With r2SCAN+rVV10, we obtain for a surface Ta atom (bonded to 5 N, and to Cl of the adsorbate; 0.6 Å below the adsorbate-free surface's top heavy atom) beside reacted ClF3 (split into Cl (on Ta) and 3 × F (on Ta)) on bare cubic TaN(100), distorted (coverage 0.65 per nm²) (remark: the thin slab distorts; the surface is metastable, as it has a lower form; other products may be lower) a shortest Ta-N bond distance of 2.12 angstrom, a longest Ta-N bond distance of 2.27 angstrom and an interatomic distance of the Ta-Cl bond (substrate to adsorbate) of 2.38 angstrom.